Simulation summary

formula, case, method, total spin population on the C atoms [electrons], total spin population on the Si atoms [electrons], total spin population on the V atoms [electrons]
4H-carborundum, "vanadium on the Si site next to a Si-site vacancy, 4H polytype, q = -1, S = 1, h and k sites of the Si sublattice, near-Cs symmetry", PBEsol on HSE06 geometries, 1.86, 0.16, -0.02